When WSi2 in No. 21 is calculated with Boltzmann transport at a constant relaxation time (r2SCAN's bands fitted to HSE06's, with spin-orbit coupling), the undoped Seebeck coefficient at 600 K is -55 uV/K, the n-type conductivity mass at 600 K and a doping level of 10²⁰ cm⁻³ is 0.31 m₀, the Seebeck coefficient at 600 K and an electron concentration of 10²⁰ cm⁻³ in the constant relaxation time approximation is -79 uV/K, the p-type conductivity mass at 600 K and a doping level of 10²⁰ cm⁻³ is 0.56 m₀, the thermopower at 600 K for hole doping of 10²⁰ cm⁻³ within the constant scattering time approximation is 8 uV/K and the complexity factor (n-type, 10²⁰ carriers/cm³, 600 K) is 2.9.
We ran Boltzmann transport at a constant relaxation time (r2SCAN's bands fitted to HSE06's, with spin-orbit coupling) on BiSb3Te6 in No. 166 (temperature: 600, bands: hse06) and found that its undoped Seebeck coefficient at 600 K is 47 uV/K.